crystal	symmetry	functional	result
ScMg8Pd6	R-3	r2SCAN	unscreened Drude plasma frequency ħω_p 4.61 eV; smallest principal Drude plasma energy ħω_p 4.37 eV; lowest plasmon energy 7.73 eV; plasmonic quality factor −ε1/ε2 at 633 nm 1.1; solar absorptance of an opaque sample 28 %; daylight transmittance of a 10 nm film 39 %
LaPd4Ge	Cmmm	r2SCAN	unscreened Drude plasma frequency ħω_p 4.04 eV; smallest principal Drude plasma energy ħω_p 3.22 eV; lowest plasmon energy 11.06 eV; plasmonic quality factor −ε1/ε2 at 633 nm 0.42; solar absorptance of an opaque sample 38 %; daylight transmittance of a 10 nm film 30 %
WPt3Zn2	P4/mmm	r2SCAN	unscreened Drude plasma frequency ħω_p 5.98 eV; smallest principal Drude plasma energy ħω_p 5.74 eV; lowest plasmon energy 19.81 eV; plasmonic quality factor −ε1/ε2 at 633 nm 0.10; solar absorptance of an opaque sample 37 %; daylight transmittance of a 10 nm film 18 %
Sr6Zn5In	Cmmm	r2SCAN	unscreened Drude plasma frequency ħω_p 3.72 eV; smallest principal Drude plasma energy ħω_p 3.56 eV; lowest plasmon energy 9.48 eV; plasmonic quality factor −ε1/ε2 at 633 nm 0.63; solar absorptance of an opaque sample 32 %; daylight transmittance of a 10 nm film 37 %
SrRh2PdGa4	R-3m	r2SCAN	unscreened Drude plasma frequency ħω_p 4.46 eV; smallest principal Drude plasma energy ħω_p 1.97 eV; lowest plasmon energy 13.55 eV; plasmonic quality factor −ε1/ε2 at 633 nm 0.47; solar absorptance of an opaque sample 40 %; daylight transmittance of a 10 nm film 38 %
Sc5IrPt2In2	P4/mbm	r2SCAN	unscreened Drude plasma frequency ħω_p 2.82 eV; smallest principal Drude plasma energy ħω_p 2.75 eV; lowest plasmon energy 12.55 eV; plasmonic quality factor −ε1/ε2 at 633 nm 0.07; solar absorptance of an opaque sample 41 %; daylight transmittance of a 10 nm film 23 %
Sr2AuSn3	Cm	r2SCAN	unscreened Drude plasma frequency ħω_p 2.89 eV; smallest principal Drude plasma energy ħω_p 2.26 eV; lowest plasmon energy 12.06 eV; solar absorptance of an opaque sample 43 %; daylight transmittance of a 10 nm film 21 %; width of the hyperbolic region 0.00 eV
Hf4N3S	P63/mmc	r2SCAN	unscreened Drude plasma frequency ħω_p 4.55 eV; smallest principal Drude plasma energy ħω_p 3.65 eV; lowest plasmon energy 19.50 eV; plasmonic quality factor −ε1/ε2 at 633 nm 0.43; solar absorptance of an opaque sample 31 %; daylight transmittance of a 10 nm film 18 %
MnIr2Ga4	R-3m	r2SCAN	unscreened Drude plasma frequency ħω_p 5.24 eV; smallest principal Drude plasma energy ħω_p 3.13 eV; lowest plasmon energy 19.25 eV; plasmonic quality factor −ε1/ε2 at 633 nm 0.30; solar absorptance of an opaque sample 42 %; daylight transmittance of a 10 nm film 33 %
Y2MgCu2	C2/c	r2SCAN	unscreened Drude plasma frequency ħω_p 3.32 eV; smallest principal Drude plasma energy ħω_p 2.95 eV; lowest plasmon energy 12.00 eV; plasmonic quality factor −ε1/ε2 at 633 nm 1.1; solar absorptance of an opaque sample 33 %; daylight transmittance of a 10 nm film 40 %
La3Ni2Si7	Cmmm	r2SCAN	unscreened Drude plasma frequency ħω_p 3.51 eV; smallest principal Drude plasma energy ħω_p 2.17 eV; lowest plasmon energy 15.34 eV; plasmonic quality factor −ε1/ε2 at 633 nm 0.10; solar absorptance of an opaque sample 40 %; daylight transmittance of a 10 nm film 21 %
MgAgAl3	P-1	r2SCAN	unscreened Drude plasma frequency ħω_p 6.62 eV; smallest principal Drude plasma energy ħω_p 5.58 eV; lowest plasmon energy 13.92 eV; plasmonic quality factor −ε1/ε2 at 633 nm 1.0; solar absorptance of an opaque sample 19 %; daylight transmittance of a 10 nm film 12 %